Simulation summary

Formula; Symmetry; Case; Functional; Remark; Result
reaction ZrCpCl3(g) + Si2Cl6(g) + 7 H2(g) → ZrSi2(s) + 5/2 C2H4(g) + 9 HCl(g); -; -; RPBE//rev-vdW-DF2; this method missed its lab check, putting depositions too far uphill; "electronic energy change of the reaction, ΔE 6.96 eV; thermodynamic driving force as ΔG of reaction at 200 °C, each gas at 1 bar 5.12 eV; thermodynamic driving force as ΔG of reaction at 300 °C, each gas at 1 bar 4.68 eV; thermodynamic driving force as ΔG of reaction at 400 °C, each gas at 1 bar 4.25 eV"
intermediate of the gas-phase oxidative addition NbHCp2 + SiH4 → NbH2(SiH3)Cp2; -; triplet, with both the old and the new bonds; r2SCAN-D4//ωB97X-D3(BJ); not checked against measurements; relative enthalpy at 298 K (vs. separated reactants) 54.0 kJ/mol
interstitial H near the interface of pseudomorphic Ge on Si(001); -; 0.0 Å into the Si from interface 1, bonded to 1 Ge + 1 Si at charge +1, bonded to 1 Si at charge -1; HISS; "one site in one model; the same calculation in HSE06 missed its lab check"; effective electron correlation energy, U_eff, of the defect in charge state 0 -0.45 eV
fluorinated anatase TiO2(101), with 5.2 terminal F and 5.2 bridging F per nm²; -; "Mo atom (in Cl2MoO2; bonded to 2 O and 2 Cl, and to 2 F of the surface) of reacted MoO2Cl2 (turned into Cl2FMoO2 (with F from the slab, on F and Ti)), coverage 0.86 per nm²"; r2SCAN on r2SCAN+rVV10 geometries; other products may be lower; ground-state QTAIM charge of Mo 2.64 e
gas-phase formation of Sn(NH₂NH)(CH₃)₃ and CH₄ from Sn(CH₃)₄ and N₂H₄ by protonolysis; -; -; ωB97X-D3(BJ); -; "entropy change from separated reactants to the transition state on the singlet potential energy surface at 298 K and 1 bar -142.9 J/(mol K); ZPE contribution to ΔH‡ relative to the separated reactants on the singlet surface -9.7 kJ/mol"
bare TiN(100); -; "N atom (in C4H12NSi; bonded to 2 C and Si, and to Ti of the surface) of the adsorbed product of the step SiH2(NEt2)2 → SiH2(NEt2)* + NEt2*, coverage 0.86 per nm²"; r2SCAN ΔSCF on r2SCAN+rVV10 geometries; "not checked against measurements; the program warned about the relaxation's electronic state; the product may have lower forms"; initial-state part of the N 1s shift (relative to N bonded to 2 C and Si in gaseous SiH2(NEt2)2, after adding the adsorbate-free surface's work function) 1.16 eV
bare CoSi2(111), ending in a Si-Co-Si trilayer; -; "surface Si atom (bonded to 3 Co and 3 Si, and to Cl and Mo of the adsorbate; 0.1 Å below the adsorbate-free surface's top heavy atom) beside intact adsorbed MoOCl4, coverage 0.91 per nm²"; r2SCAN on r2SCAN+rVV10 geometries; "partly dissociated, with a bond stretched by over 18%; at best metastable, as a reacted form is lower"; "ground-state QTAIM charge of Si 0.72 e; q_Bader(Si) with the core hole (hole charge included) -0.28 e"
aluminium nitride; -; Mg-H pair (Mg_Al–Hᵢ), net spin 0 μB at charge 0 and 1 μB at charge -1, in a metastable form at charge -1; HISS; "one charge is never the lowest (negative U); one vibration describes it poorly; from an extrapolated curve; such values missed their lab check"; Huang–Rhys factor for lattice relaxation after the charge-state change 0 → -1, evaluated in charge state -1 25
gaseous ReS2; -; name: rhenium disulfide; G0W0@ωB97X-D3(BJ)//ωB97X-D3(BJ); not checked against measurements; "BE of occupied level 1 (levels counted from the highest, degeneracies grouped) 8.8 eV; BE of occupied level 2 (levels counted from the highest, degeneracies grouped) 9.2 eV; BE of occupied level 3 (levels counted from the highest, degeneracies grouped) 9.9 eV; BE of occupied level 4 (levels counted from the highest, degeneracies grouped) 10.1 eV; BE of occupied level 5 (levels counted from the highest, degeneracies grouped) 10.4 eV; BE of occupied level 6 (levels counted from the highest, degeneracies grouped) 10.7 eV"
HfO2; Pca21; Sr on Hf's site next to Ta on Hf's site, charge 0, spin 1/2, about C1 symmetry, nucleus: Hf with 7 O at 2.03 to 2.27 Å, 4.0 Å from the atom with the most spin; HSE06; "this charge is never the stable one; the electron may be partly the host's own; the isotropic part lacks core polarization"; "smallest-magnitude principal value of the ¹⁷⁷Hf hyperfine tensor 11.4 MHz; ¹⁷⁷Hf principal hyperfine coupling constant (middle by magnitude) 11.6 MHz; largest-magnitude principal value of the ¹⁷⁷Hf hyperfine tensor 25.5 MHz"
a single Au adatom at a B step (with a triangular microfacet) of Zr(0001); -; -; transition-state theory on RPBE with PBEsol's prefactor; "the same calculation in r2SCAN+rVV10 missed its lab check on barriers; the program warned about an electronic state; the slab's magnetism may be an artefact"; "hopping rate per path along the step edge, at its foot, at 25 °C 1.2e+07 s⁻¹; hopping rate per path along the step edge, at its foot, at 100 °C 1.1e+08 s⁻¹; hopping rate per path along the step edge, at its foot, at 250 °C 1.5e+09 s⁻¹; hopping rate per path along the step edge, at its foot, at 400 °C 6.4e+09 s⁻¹"
gaseous NOI; -; name: iodooxonitrogen; binary-encounter-Bethe (BEB) theory on G0W0 levels//ωB97X-D3(BJ); not checked against measurements; "total EI cross section (70 eV) 8.58 Å²; total EI cross section (100 eV) 8.17 Å²; total EI cross section (200 eV) 6.33 Å²; total EI cross section (500 eV) 3.67 Å²; total EI cross section (1000 eV) 2.22 Å²"
gas-phase silylation Sc(Me-amd)Cp2 + SiH4 → Sc(SiH3)Cp2 + HMe-amd; -; HMe-amd: N,N'-dimethylacetamidine, Me-amd: N,N'-dimethylacetamidinate; ωB97X-D3(BJ); -; "entropy change from separated reactants to the transition state on the singlet potential energy surface at 298 K and 1 bar -170.3 J/(mol K); ZPE contribution to ΔH‡ relative to the separated reactants on the singlet surface 4.4 kJ/mol"
TaCl₅ + CH₃C(O)OH → Ta(CH₃C(O)O)Cl₄ + HCl (protonolysis, gas phase); -; -; PW6B95-D3(BJ)//ωB97X-D3(BJ); the same calculation in ωB97M-V missed its lab check on transition metals' reaction enthalpies; ΔrH(298 K) -35.8 kJ/mol
Ga vacancy near the pseudomorphic Al₀.₂₅Ga₀.₇₅N/GaN(0001) interface; -; 1.0 Å into the GaN from interface 1, the Ga face, (0001), of GaN against Al0.25Ga0.75N, at a site bonded to 4 N; r²SCAN; "one site in one model; the defect moves or rebonds away from this site; the same calculation in HSE06 missed its lab check"; trap energy ET − EV for the +3/0 transition, with respect to the GaN valence band 0.08 eV
cubic La2O3; Ia-3; Mg on La's site, on the 8a site with 6 O neighbours at a mean 2.45 Å; r²SCAN; -; "magnesium Bader net charge at a total defect charge of +2 1.76 e; magnesium Bader net charge at a total defect charge of +1 1.76 e; magnesium Bader net charge at a total defect charge of -1 1.76 e"
grain-boundary P in fcc Cu, S11 (332)[1-10] symmetric tilt boundary; -; substituting on the most compressed Cu site, one solute atom per 1.20 nm²; r²SCAN; this method missed its lab check; energy of the segregated solute minus that of the solute on a substitutional site in bulk Cu 0.02 eV
In-Ga-Zn oxide (amorphous, 1:1:4 metal atomic ratio); -; "O atom (bonded to 2 In and 2 Zn; 3.37 Å from the defect) at an O vacancy holding one H (charge +1; as H on metal; the missing O was bonded to 2 In and 2 Zn; nearest metals In at 1.9 Å, Zn at 2.0 Å, Zn at 2.2 Å, In at 3.0 Å and Ga at 3.0 Å)"; LAK on r2SCAN geometries; "such values missed their lab check; a learned potential made the glass"; ¹⁷O quadrupole coupling constant (C_Q) 2.24 MHz
H₂O₂-induced oxidation in water of the In–P linkage in an InCl₂(H₂O)–PH₂ cluster representing InP; -; 3 further explicit waters, etchant at 1 mol/L, multistep oxidation; ωB97M-V/SMD//B3LYP-D4; "this method missed its lab check; includes the metal's uptake of water; the metal may hold too few waters"; ΔG‡ of TS2 (In–O bond making with H transfer, 25 °C) measured from the separated reactants 72.2 kJ/mol
dicobalt silicide; Pnma, #62; random distribution of Co on the Si sublattice, 12.0 per 100 lattice sites, or 36% of the Si sites, begun with parallel moments; PBEsol; -; "density ρ 8.41 g/cm³; relative volume difference from the pristine crystal with the same number of sites (uncertain by 0.5 percentage points or more) 1.0 %"
alpha-aluminum(III) oxide; R-3c, #167; vacancy-vacancy pair (V_O–V_O), net spin 0 μB at charge 0 and 1 μB at charge -1; r²SCAN; such barriers missed their lab check, and real ones can be far lower; "height of the crossing point above the initial-state minimum in the configuration coordinate diagram, electron capture at q = 0 0.01 eV; electron capture barrier from Marcus theory (initial charge state 0) 0.02 eV"
aqueous [Y(C₁₀H₁₂N₂O₈)(H₂O)₂]⁻ ion; -; "dodecahedral, singlet, ligand bound by 2 amine N and 4 carboxyl O; ligand, in any protonation state: ethylenediaminetetraacetate"; B3LYP-D4/C-PCM with no outer waters; -; "O–H bond length for the most positively charged H 0.971 Å; zero-point vibrational energy (ZPVE) 748.5 kJ/mol; Y coordination number 8"
In-Ga-Zn oxide (amorphous, 4:1:1 metal atomic ratio); -; "O atom (bonded to 2 In and 2 Ga; 2.61 Å from the defect) at an O vacancy (charge 0; the missing O was bonded to 3 In; nearest metals In at 1.7 Å, In at 2.1 Å, In at 2.5 Å, In at 3.1 Å and In at 3.1 Å)"; HSE06 on r2SCAN geometries; "such values missed their lab check; a learned potential made the glass; it may ionize in a larger cell"; ¹⁷O quadrupole coupling constant (C_Q) -3.74 MHz
a Ge dangling bond (backed by three Si) with added OH near the interface of SiO2 on relaxed Si0.75Ge0.25(001); -; 0.6 Å into the Si0.75Ge0.25 from interface 2; HSE06; "one site in one model; shallow levels aren't counted; a lower structure may be missing"; defect charge q stable over the whole Si₀.₇₅Ge₀.₂₅ bandgap 0.00 e